DFT results

[r²SCAN-D4/SMD//B3LYP-D4] aqueous cleavage of the Ti-N bond of Ti(NH2)3-NHTi(NH2)3 (a cluster model of a nitrogen-rich nitride of Ti) by HF with H3O⁺, pathway with the new ligand coordinating to the metal first, 3 additional explicit waters, preformed etchant complex at 1 mol/L (remark: this method missed its lab check; the vibrations don't confirm a saddle; a lower path may exist; the metal has fewer neighbors than in many solids, so may react far more easily than its film; the metal may hold too few waters; ωB97M-V's barriers on metals are below measured ones; forms with a further bridge, which can be much lower, were left out): effective activation Gibbs energy at 25 °C (maximum rise above the lowest preceding minimum, reactants included) = 117.9 kJ/mol, log10 of the pseudo-first-order Eyring rate constant per bond in s⁻¹ at 25 °C and 1 mol/L preassociated etchant = -7.9
[PBE0-D3(BJ)/SMD//B3LYP-D4] solution-phase Si-Si bond oxidation of Si(SiH3)(OH)2-SiH3 (Si cluster model, oxidizer: H2SO5, solvent: water), concerted oxidation pathway, 3 extra explicit waters, 1 mol L⁻¹ pre-associated etchant (remark: this method missed its lab check; B3LYP-D4 and ωB97M-V disagree, so the saddle may be misplaced): effective activation Gibbs energy at 25 °C (maximum rise above the lowest preceding minimum, reactants included) = 97.5 kJ/mol, log10 of the pseudo-first-order Eyring rate constant per bond in s⁻¹ at 25 °C and 1 mol/L preassociated etchant = -4.3
[LC-ωPBE-D3(BJ)/SMD//B3LYP-D4] aqueous In(OH)F(H2O)-OIn(OH)2(H2O) + F⁻ reaction (In–O cleavage, In2O3 cluster model), 3 additional explicit water molecules, 1 M etchant, pathway in which the metal first binds the incoming group (remark: this method missed its lab check; rough, as its top isn't a saddle; the metal has fewer neighbors than in many solids, so may react far more easily than its film; the metal may hold too few waters; ωB97M-V's barriers on metals are below measured ones; forms with a further bridge, which can be much lower, were left out): effective activation Gibbs energy at 25 °C (maximum rise above the lowest preceding minimum, reactants included) = 32.6 kJ/mol, log10 of the Eyring rate constant per bond (s⁻¹) at 25 °C and 1 M etchant = 7.1
[ωB97M-V/SMD//B3LYP-D4] aqueous cleavage of the Ga-O bond of Ga(OH)2(H2O)-OIn(OH)2(H2O) (a cluster model of an oxide of In, Ga, Zn or Sn, such as IGZO or ITO) by HF with H3O⁺, pathway with the new ligand coordinating to the metal first, 3 additional explicit waters, preformed etchant complex at 1 mol/L (remark: this method missed its lab check; the metal has fewer neighbors than in many solids, so may react far more easily than its film; the metal may hold too few waters; ωB97M-V's barriers on metals are below measured ones; forms with a further bridge, which can be much lower, were left out): effective activation Gibbs energy at 25 °C (maximum rise above the lowest preceding minimum, reactants included) = 57.3 kJ/mol, log10 of the pseudo-first-order Eyring rate constant per bond in s⁻¹ at 25 °C and 1 mol/L preassociated etchant = 2.8
[PBE0-D3(BJ)/SMD//B3LYP-D4] aqueous cleavage of the Si-O bond of Si(OSi(OH)3)(OH)2-OSi(OH)3 (a cluster model of SiO2) by H3PO4, 3 extra explicit H2O, [etchant] = 1 M, associative alternative to the lowest pathway found (remark: this method missed its lab check): effective activation Gibbs energy at 25 °C (maximum rise above the lowest preceding minimum, reactants included) = 61.1 kJ/mol
[ωB97M-V/SMD//B3LYP-D4] SiF3–OSi(OH)2F + H3O⁺(aq) (Si–O acid hydrolysis, SiO2 cluster model), 3 extra explicit H2O, [etchant] = 1 M, associative alternative to the lowest pathway found (remark: this method missed its lab check; probably too high, as the hydronium must stay beside the bond): effective activation Gibbs energy at 25 °C (maximum rise above the lowest preceding minimum, reactants included) = 71.8 kJ/mol
[PBE0-D3(BJ)/SMD//B3LYP-D4] the aqueous cleavage of the Si-Si bond of SiH3-SiH3 (a cluster model of silicon) by HCl, 3 further explicit waters, etchant at 1 mol/L, its parts already together, direct path with no adduct (remark: this method missed its lab check): effective activation Gibbs energy at 25 °C (maximum rise above the lowest preceding minimum, reactants included) = 131.6 kJ/mol, log10 of the pseudo-first-order Eyring rate constant per bond in s⁻¹ at 25 °C and 1 mol/L preassociated etchant = -10.3
[r²SCAN-D4/SMD//B3LYP-D4] H3PO4-facilitated water attack on cluster-modeled SiO2 (Si(OSiH3)3-OSiH3) with Si-O bond rupture in an aqueous medium, reactants plus 3 explicit H2O, etchant conc. 1 M, direct non-adduct route (remark: this method missed its lab check): effective activation Gibbs energy at 25 °C (maximum rise above the lowest preceding minimum, reactants included) = 83.0 kJ/mol, log10 of the Eyring rate constant per bond (s⁻¹) at 25 °C and 1 M etchant = -1.7
[PBE0-D3(BJ)/SMD//B3LYP-D4] the aqueous cleavage of the Si-O bond of Si(OSiH3)2(SiH3)-OSiH3 (a cluster model of silicon's native oxide) by HF2⁻, 3 further explicit waters, etchant at 1 mol/L, associative path (remark: this method missed its lab check): effective activation Gibbs energy at 25 °C (maximum rise above the lowest preceding minimum, reactants included) = 61.1 kJ/mol, log10 of the Eyring rate constant per bond (s⁻¹) at 25 °C and 1 M etchant = 2.1
[r²SCAN-D4/SMD//B3LYP-D4] aqueous Si–N bond hydrolysis in the silicon nitride model cluster Si(NHSiH3)3-NH2 with assistance from H2PO4⁻, with 3 extra explicit water molecules and 1 M etchant, via an associative route (remark: this method missed its lab check; ωB97M-V's Si-N barriers are far below those from measured etch rates): Gibbs energy of activation at 25 °C taken as the largest increase from the reactants or any preceding minimum on or off the reaction path = 48.2 kJ/mol, log10 of the Eyring rate constant per bond (s⁻¹) at 25 °C and 1 M etchant = 4.4
[LC-ωPBE-D3(BJ)/SMD//B3LYP-D4] aqueous cleavage of the In-O bond of [In(OH)3-OSi(OH)3]⁻ (a cluster model of a silicate of In) by F⁻, 3 additional explicit water molecules, 1 M etchant, pathway in which the metal first binds the incoming group (remark: this method missed its lab check; continuum solvation is poor at so high a charge; the metal has fewer neighbors than in many solids, so may react far more easily than its film; the metal may hold too few waters; ωB97M-V's barriers on metals are below measured ones; forms with a further bridge, which can be much lower, were left out): effective activation Gibbs energy at 25 °C (maximum rise above the lowest preceding minimum, reactants included) = 48.7 kJ/mol, log10 of the Eyring rate constant per bond (s⁻¹) at 25 °C and 1 M etchant = 4.3
[LC-ωPBE-D3(BJ)/SMD//B3LYP-D4] Si–O bond cleavage in Si(OSiH3)(OH)F-OSiH3 (a cluster model of SiO2) by OH⁻ in aqueous solution, 3 extra explicit H2O, [etchant] = 1 M, associative alternative to the lowest pathway found (remark: this method missed its lab check): effective activation Gibbs energy at 25 °C (maximum rise above the lowest preceding minimum, reactants included) = 65.9 kJ/mol
[PBE0-D3(BJ)/SMD//B3LYP-D4] H3PO4-induced splitting of SiF3-OSi(OSiH3)3 (SiO2 model cluster) at its Si–O bond under aqueous conditions, with 3 extra explicit water molecules and 1 M etchant, via an associative route (remark: this method missed its lab check): effective activation Gibbs energy at 25 °C (maximum rise above the lowest preceding minimum, reactants included) = 48.6 kJ/mol, log10 of the Eyring rate constant per bond (s⁻¹) at 25 °C and 1 M etchant = 4.3
[r²SCAN-D4/SMD//B3LYP-D4] aqueous SiF3-OSi(OH)3 + F⁻ reaction (Si–O cleavage, SiO2 cluster model), with 3 extra explicit water molecules and 1 M etchant, via an associative route (remark: this method missed its lab check): effective activation Gibbs energy at 25 °C (maximum rise above the lowest preceding minimum, reactants included) = 31.6 kJ/mol, log10 of the Eyring rate constant per bond (s⁻¹) at 25 °C and 1 M etchant = 7.3
[r²SCAN-D4/SMD//B3LYP-D4] the aqueous cleavage of the Si-F bond of Si(OSiH3)(OH)2-F (a cluster model of fluorinated SiO2) by water (helped by HF), 3 further explicit waters, etchant at 1 mol/L, associative path (remark: this method missed its lab check): effective activation Gibbs energy at 25 °C (maximum rise above the lowest preceding minimum, reactants included) = 67.0 kJ/mol, log10 of the Eyring rate constant per bond (s⁻¹) at 25 °C and 1 M etchant = 1.1
[ωB97M-V/C-PCM//B3LYP-D4] the aqueous cleavage of the Si-O bond of Si(OH)-O at a corner of the prism Si6O9, on the edge between its two triangles, whose other corners bear H (a cluster model of SiO2) by HF, 3 further explicit waters, etchant at 1 mol/L, associative path (remark: this method missed its lab check): effective activation Gibbs energy at 25 °C (maximum rise above the lowest preceding minimum, reactants included) = 63.9 kJ/mol, log10 of the Eyring rate constant per bond (s⁻¹) at 25 °C and 1 M etchant = 1.6
[ωB97M-V/C-PCM//B3LYP-D4] In(OH)F(H2O)–NHIn(OH)2(H2O) + H3O⁺(aq) (In–N acid hydrolysis, InN cluster model), 3 more waters included explicitly, 1 mol dm⁻³ etchant, proceeds by hydrolysis (remark: this method missed its lab check; the metal has fewer neighbors than in many solids, so may react far more easily than its film; the metal may hold too few waters; ωB97M-V's barriers on metals are below measured ones; forms with a further bridge, which can be much lower, were left out): effective activation Gibbs energy at 25 °C (maximum rise above the lowest preceding minimum, reactants included) = 81.0 kJ/mol, log10 of the Eyring rate constant per bond (s⁻¹) at 25 °C and 1 M etchant = -1.4
[r²SCAN-D4/SMD//B3LYP-D4] Si-Si bond cleavage in Si(SiH3)2(OH)-SiH3 (a cluster model of silicon) by H3PO4 in aqueous solution, reactants plus 3 explicit H2O, etchant conc. 1 M, direct non-adduct route (remark: this method missed its lab check): effective activation Gibbs energy at 25 °C (maximum rise above the lowest preceding minimum, reactants included) = 118.2 kJ/mol, log10 of the Eyring rate constant per bond (s⁻¹) at 25 °C and 1 M etchant = -7.9
[DLPNO-CCSD(T)/CBS//B3LYP-D4 plus ωB97M-V/SMD solvation] Si-Si scission by OH⁻(aq) (Si model cluster: Si(SiH3)2(OH)-SiH3), 1 further explicit water, etchant at 1 mol/L, associative path (remark: this method missed its lab check; with so few waters the separated reactants lie too high, so the etchant seems too reactive): effective activation Gibbs energy at 25 °C (maximum rise above the lowest preceding minimum, reactants included) = 64.5 kJ/mol, log10 of the Eyring rate constant per bond (s⁻¹) at 25 °C and 1 M etchant = 1.5
[ωB97M-V/SMD//B3LYP-D4] oxidative attack of H2O2 on the Si–Si bond of the SiGe model cluster SiH2(OH)-Si(GeH3)3 in aqueous solution, 3 further explicit waters, etchant at 1 mol/L, a second alternative to the lowest path found, multistep oxidation (remark: this method missed its lab check): effective activation Gibbs energy at 25 °C (maximum rise above the lowest preceding minimum, reactants included) = 99.6 kJ/mol
[LC-ωPBE-D3(BJ)/SMD//B3LYP-D4] Ga–N bond cleavage in Ga(OH)2(H2O)-NHGa(OH)2(H2O) (GaN cluster model) by HF2⁻ and NH4⁺ in aqueous solution, pathway with the new ligand coordinating to the metal first, 3 additional explicit waters, preformed etchant complex at 1 mol/L (remark: this method missed its lab check; the metal has fewer neighbors than in many solids, so may react far more easily than its film; the metal may hold too few waters; ωB97M-V's barriers on metals are below measured ones; forms with a further bridge, which can be much lower, were left out): Gibbs energy of activation at 25 °C taken as the largest increase from the reactants or any preceding minimum on or off the reaction path = 61.5 kJ/mol, log10 of the pseudo-first-order Eyring rate constant per bond in s⁻¹ at 25 °C and 1 mol/L preassociated etchant = 2.0
[LC-ωPBE-D3(BJ)/SMD//B3LYP-D4] aqueous-phase attack of the OH⁻ ion that cleaves the Si–N bond of Si(OH)3-NHSi(OH)3 (a cluster representing silicon nitride), with 3 extra explicit water molecules and 1 M etchant, via an associative route (remark: this method missed its lab check; ωB97M-V's Si-N barriers are far below those from measured etch rates): effective activation Gibbs energy at 25 °C (maximum rise above the lowest preceding minimum, reactants included) = 46.2 kJ/mol, log10 of the Eyring rate constant per bond (s⁻¹) at 25 °C and 1 M etchant = 4.7
[LC-ωPBE-D3(BJ)/SMD//B3LYP-D4] HF-induced splitting of Ga(OH)2(H2O)-PH2 (GaP model cluster) at its Ga–P bond under aqueous conditions, 2 additional explicit water molecules, 1 M etchant, pathway in which the metal first binds the incoming group (remark: this method missed its lab check; the metal has fewer neighbors than in many solids, so may react far more easily than its film; the metal may hold too few waters; ωB97M-V's barriers on metals are below measured ones): effective activation Gibbs energy at 25 °C (maximum rise above the lowest preceding minimum, reactants included) = 53.9 kJ/mol, log10 of the Eyring rate constant per bond (s⁻¹) at 25 °C and 1 M etchant = 3.3
[ωB97M-V/C-PCM//B3LYP-D4] aqueous cleavage of the Si-O bond of Si(CH3)3-OSi(OH)3 (a cluster model of a silylated oxide or low-k film) by water (helped by ethylenediamine), with 3 extra explicit water molecules and 1 M etchant, via an associative route (remark: this method missed its lab check): effective activation Gibbs energy at 25 °C (maximum rise above the lowest preceding minimum, reactants included) = 97.9 kJ/mol, log10 of the Eyring rate constant per bond (s⁻¹) at 25 °C and 1 M etchant = -4.4
[LC-ωPBE-D3(BJ)/SMD//B3LYP-D4] the aqueous cleavage of the Ge-O bond of GeCl(OH)2-OGeH3 (a cluster model of GeO2) by HF, 3 further explicit waters, etchant at 1 mol/L, associative path (remark: this method missed its lab check): effective activation Gibbs energy at 25 °C (maximum rise above the lowest preceding minimum, reactants included) = 39.2 kJ/mol, log10 of the Eyring rate constant per bond (s⁻¹) at 25 °C and 1 M etchant = 5.9
[PBE0-D3(BJ)/SMD//B3LYP-D4] aqueous cleavage of the Si-As bond of SiH2(OH)-AsH2 (a cluster model of arsenic-doped silicon) by F⁻, with 3 extra explicit water molecules and 1 M etchant, via an associative route (remark: this method missed its lab check): effective activation Gibbs energy at 25 °C (maximum rise above the lowest preceding minimum, reactants included) = 48.5 kJ/mol, log10 of the Eyring rate constant per bond (s⁻¹) at 25 °C and 1 M etchant = 4.3
[ωB97M-V/SMD//B3LYP-D4] aqueous-phase attack of the OH⁻ ion that cleaves the Si–N bond of Si(NH2)2F-N(SiH3)2 (a cluster representing silicon nitride), with 3 extra explicit water molecules and 1 M etchant, via an associative route (remark: this method missed its lab check; probably overstates the barrier, as another protonated group would leave first; ωB97M-V's Si-N barriers are far below those from measured etch rates): Gibbs energy of activation at 25 °C taken as the largest increase from the reactants or any preceding minimum on or off the reaction path = 50.9 kJ/mol, log10 of the Eyring rate constant per bond (s⁻¹) at 25 °C and 1 M etchant = 3.9
[PBE0-D3(BJ)/SMD//B3LYP-D4] Si-Si bond cleavage in Si(OH)3-SiH3 (a cluster model of silicon) by NH3 in aqueous solution, with 3 extra explicit water molecules and 1 M etchant, via an associative route (remark: this method missed its lab check): effective activation Gibbs energy at 25 °C (maximum rise above the lowest preceding minimum, reactants included) = 96.9 kJ/mol, log10 of the Eyring rate constant per bond (s⁻¹) at 25 °C and 1 M etchant = -4.2
[DLPNO-CCSD(T)/CBS//B3LYP-D4 plus ωB97M-V/SMD solvation] the aqueous cleavage of the Al-N bond of [Al(OH)3-NH2]⁻ (a cluster model of AlN in an alkali) by OH⁻, 3 further explicit waters, etchant at 1 mol/L, hydrolysis (remark: this method missed its lab check; continuum solvation is poor at so high a charge; the metal has fewer neighbors than in many solids, so may react far more easily than its film; the metal may hold too few waters; ωB97M-V's barriers on metals are below measured ones): effective activation Gibbs energy at 25 °C (maximum rise above the lowest preceding minimum, reactants included) = 7.1 kJ/mol, log10 of the Eyring rate constant per bond (s⁻¹) at 25 °C and 1 M etchant = 11.6
[PBE0-D3(BJ)/SMD//B3LYP-D4] cleavage of the Si–N bond of the silicon nitride cluster model Si(NH2)2F-NHSiH3 by HF in aqueous solution, with 4 extra explicit water molecules and 1 M etchant, via an associative route (remark: this method missed its lab check; probably overstates the barrier, as another protonated group would leave first; ωB97M-V's Si-N barriers are far below those from measured etch rates): effective activation Gibbs energy at 25 °C (maximum rise above the lowest preceding minimum, reactants included) = 59.4 kJ/mol, log10 of the Eyring rate constant per bond (s⁻¹) at 25 °C and 1 M etchant = 2.4
[ωB97M-V/SMD//B3LYP-D4] Ge–Si hydrolysis (cluster: Ge(OH)3-SiH3, model for: SiGe, reagent and solvent: water), competing direct path, no adduct formed, not the lowest path found, 3 extra explicit waters, pure water (remark: this method missed its lab check; ωB97M-V's barriers for Ge and SiGe are far above those from measured etch rates): effective activation Gibbs energy at 25 °C (maximum rise above the lowest preceding minimum, reactants included) = 174.4 kJ/mol
[LC-ωPBE-D3(BJ)/SMD//B3LYP-D4] H3PO4-induced splitting of Ga(OH)2(H2O)-AsH2 (GaAs model cluster) at its Ga–As bond under aqueous conditions, 6 additional explicit water molecules, 1 M etchant, pathway in which the metal first binds the incoming group (remark: this method missed its lab check; the metal has fewer neighbors than in many solids, so may react far more easily than its film; the metal may hold too few waters; ωB97M-V's barriers on metals are below measured ones): effective activation Gibbs energy at 25 °C (maximum rise above the lowest preceding minimum, reactants included) = 68.2 kJ/mol, log10 of the Eyring rate constant per bond (s⁻¹) at 25 °C and 1 M etchant = 0.8